{"compound": "baddeleyite (zirconia)", "system": "Ti-F pair (Ti_{Zr}–F_{O}), charge 0, spin 1/2, on the O site with 3 Zr at a mean 2.09 Å, about C1 symmetry, nucleus: O with 2 Zr at 2.05 to 2.06 Å and 1 Ti at 2.08 Å, 2.08 Å from the atom with the most spin", "method": "DD-PBE0 on HSE06 geometries", "¹⁷O isotropic hyperfine coupling constant [MHz]": 2.10, "A_dip(¹⁷O) (A∥ = A_iso + 2A_dip) [MHz]": -0.81, "¹⁷O NQCC [MHz]": 0.85, "net spin within the atom's Voronoi cell [electrons]": -0.001}
{"compound": "CO* → C* + O* on CO-precovered Ir(211) (9.1 CO/nm²)", "system": "1.09 nm² cell", "method": "optB88-vdW//rev-vdW-DF2", "remark": "not checked against measurements", "surface reaction energy ΔE, each adsorbate in its own cell [eV]": 1.79}
{"compound": "amorphous SiO2 surface with 4.1 OH nm⁻²", "system": "etch step (*O)3SiF + HF(g) → (*O)2SiF2 + *OH (HF breaking the Si-O back bond), at a site where one Si atom starts bonded to F at 1.58, O at 1.60, O at 1.61, O at 1.63 Å, 1.45 nm² cell", "method": "ωB97M-V//r2SCAN+rVV10 with a CCSD(T) cluster correction", "remark": "r2SCAN+rVV10 missed its lab check on barriers; one patch of a glass that a learned potential made; one site of one small amorphous model; the reference surface relaxed to a lower form; the surface is metastable, as it has a lower form", "intrinsic barrier from the adsorbed state [eV]": 1.50}
{"compound": "amorphous In-Zn mixed oxide with a molar In-to-Zn ratio of 1:3", "system": "Zn atom (with a share of the trapped electrons; neighbours O at 1.98, 2.01 and 2.08 Å; nearest metal In at 2.68 Å; 1.86 Å from the defect) at an O vacancy holding one H (charge -1; as H on metal; the missing O was bonded to 1 In and 3 Zn; nearest metals Zn at 1.9 Å, Zn at 2.0 Å, Zn at 2.1 Å, In at 2.2 Å and Zn at 3.1 Å)", "method": "r²SCAN", "remark": "such values missed their lab check; a learned potential made the glass; it may ionize in a larger cell; metals trap two of the electrons, and in HSE06 such forms are almost never as stable as charge +1; the sign means little, as η is near 1", "C_Q(⁶⁷Zn) [MHz]": -16.5, "electric field gradient asymmetry parameter": 0.99}
{"compound": "antipolar Pbca phase of ZrO2 with La and Mo substituted on 12.5% and 6.25% of the cation sites, respectively", "system": "stress-free, one quasi-random Zr26La4Mo2O64 cell", "method": "PBEsol", "remark": "not checked against measurements", "pseudocubic lattice parameter, shortest axis [angstrom]": 5.107, "intermediate axis length of the pseudocubic unit cell [angstrom]": 5.142, "long-axis lattice parameter of the pseudocubic cell [angstrom]": 5.304}
{"compound": "dinickel silicide", "space_group": "Pnma", "system": "Ag-for-Si substitution", "method": "PBEsol on r2SCAN geometries", "remark": "not checked against measurements", "solution energy of Ag relative to bulk Ag and bulk Si [eV]": 2.59}
{"compound": "zircon (ZrSiO4)", "system": "N-Al pair (N_{O}–Al_{Si}), charge +3, spin 1/2, about C1 symmetry, nucleus: O with 1 Si at 1.63 Å and 2 Zr at 2.16 to 2.23 Å, 3.17 Å from the atom with the most spin", "method": "HSE06", "¹⁷O isotropic hyperfine coupling constant [MHz]": -1.26, "A_dip(¹⁷O) (A∥ = A_iso + 2A_dip) [MHz]": -0.96, "¹⁷O NQCC [MHz]": -2.40, "asymmetry parameter η": 0.71, "net spin within the atom's Voronoi cell [electrons]": 0.005, "p-orbital spin population in the atom's PAW sphere [electrons]": 0.004}
{"compound": "molybdenum", "space_group": "Im-3m", "system": "S adatom on the (110) surface, unreconstructed, with the step along [1-11], on the vicinal (5 4 -1) surface with terraces 11.5 Å wide, one S per 8.1 Å of step, with S at the step, bonded to 1 Mo of the terrace, 1 Mo of the step's edge and 2 Mo of the step's foot", "method": "RPBE on rescaled PBEsol geometries", "remark": "not checked against measurements", "relative energy ΔE with respect to the most favorable terrace site [eV]": 0.21}
{"compound": "monoclinic hafnium oxide", "system": "Cu-Si pair (Cu_{i}–Si_{Hf}), charge +2, spin 1/2, about C1 symmetry, nucleus: O with 1 Si at 1.84 Å, 1 Cu at 1.91 Å and 2 Hf at 2.40 to 2.42 Å, 1.91 Å from the atom with the most spin", "method": "PBEsol on HSE06 geometries", "¹⁷O isotropic hyperfine coupling constant [MHz]": -25.1, "A_dip(¹⁷O) (A∥ = A_iso + 2A_dip) [MHz]": -21.9, "¹⁷O NQCC [MHz]": 4.97, "net spin within the atom's Voronoi cell [electrons]": 0.130}
{"compound": "O substituting for As near the interface of Al2O3 with As-terminated In0.5Ga0.5As(001)", "system": "7.3 Å into the In0.5Ga0.5As from interface 1, the upper As-terminated (001) face of In0.5Ga0.5As against Al2O3, at a site bonded to 2 Ga + 2 In", "method": "HSE06", "remark": "one site in one model; one charge is only metastable; this method missed its lab check", "trap energy ET − EV for the +1/0 transition, with respect to the In0.5Ga0.5As valence band [eV]": 0.84, "E_CBM(In0.5Ga0.5As) − ε(+1/0) [eV]": -0.32, "defect level (+1/0) above EV of a-Al2O3 [eV]": 4.90, "(+1/0) charge transition level below the CBM of amorphous Al2O3 [eV]": 0.54, "trap energy ET − EV for the +1/-1 transition, with respect to the In0.5Ga0.5As valence band [eV]": 0.61, "E_CBM(In0.5Ga0.5As) − ε(+1/-1) [eV]": -0.09}
{"compound": "α-alumina", "system": "Te-for-O substitution, net spin 1 μB at charge +5 and 0 μB at charge +4, in a metastable form at charge +4", "method": "HISS", "remark": "it has rearranged away from the named sites; an unsure charge correction", "generalized coordinate change ΔQ, charge states +5/+4 [amu^½ Å]": 2.47, "largest atomic displacement between the +5 and +4 charge states [angstrom]": 0.16}
{"compound": "pristine (0001) facet of hexagonal-phase La2O3", "system": "F atom (bonded to 3 La of the surface; F-surface La 2.45 to 2.60 Å; one of 2 alike) of reacted NF3 (split into NO (with O from the slab, on La and O) and 3 × F (on La)), coverage 0.83 per nm²", "method": "r2SCAN ΔSCF on r2SCAN+rVV10 geometries", "remark": "not checked against measurements; other products may be lower", "initial-state contribution to the F 1s core-level shift relative to F bonded to N in gas-phase NF3 [eV]": -4.74}